compound, symmetry, case, theory, result, measured
WMn2O7, "P-1, no. 2", -, r²SCAN+U+rVV10, density 6.78 g/cm³; energy relative to the most stable decomposition products 51 meV/atom, -
In2Hf2(Se2)(P2Se6)Se4, P-1, -, r²SCAN+rVV10, density 5.70 g/cm³; energy relative to the most stable decomposition products 50 meV/atom; atomisation energy per atom 3.94 eV per atom, -
Sc2Pd5Bi3, P4/mmm, -, r²SCAN+rVV10, density 9.39 g/cm³; energy relative to the most stable decomposition products 172 meV/atom; atomisation energy per atom 4.36 eV per atom; electronic DOS g(EF) 0.47 per eV per atom, -
CuPdO2, Pmmm, -, r²SCAN+U, density 7.16 g/cm³; energy relative to the most stable decomposition products 60 meV/atom; electronic DOS g(EF) 0.14 per eV per atom, -
Mn3Ca2F10, "R-3m, no. 166", -, r²SCAN+U, density 3.92 g/cm³; energy relative to the most stable decomposition products 26 meV/atom, -
NbCrO5, "P2_1/c, no. 14", -, r²SCAN+U+rVV10, density 4.17 g/cm³; energy relative to the most stable decomposition products 78 meV/atom, -
Cr2OsO6, P42/mnm, -, DFT (r2SCAN), density 7.15 g/cm³; energy relative to the most stable decomposition products -34 meV/atom; atomisation energy per atom 5.45 eV per atom, -
VAsO4F, "C2/c, no. 15", -, r²SCAN+U+rVV10, density 3.91 g/cm³; energy relative to the most stable decomposition products 23 meV/atom, -
TaMoSe4, Pmmn, -, r²SCAN+rVV10, density 7.63 g/cm³; atomisation energy per atom 5.03 eV per atom, -
copper gallium oxide (CuGaO2), "P-6m2, no. 187", no spin, r²SCAN+U, density 6.61 g/cm³; electronic DOS g(EF) 0.115 per eV per atom, CuGaO2 (R-3m): density = 6.034 g/cm³ (X-ray)
ScZnO, "P4/mmm, no. 123", -, DFT (r2SCAN), density 4.34 g/cm³; energy relative to the most stable decomposition products 372 meV/atom; atomisation energy per atom 4.71 eV per atom; electronic DOS g(EF) 0.37 per eV per atom, -
Ga7C, "C2/m, no. 12", -, DFT (r2SCAN), density 5.60 g/cm³; energy relative to the most stable decomposition products 37 meV/atom; atomisation energy per atom 3.40 eV per atom; electronic DOS g(EF) 0.17 per eV per atom, -